formula & symmetry & case & method & result \\
\hline
cubic InCo & #221 & - & DFT (LDA) & theoretical band gap 0.00 eV \\
PbZnO2 & Pnma & at 8 GPa & DFT (PBEsol) & theoretical smallest direct gap 1.512 eV \\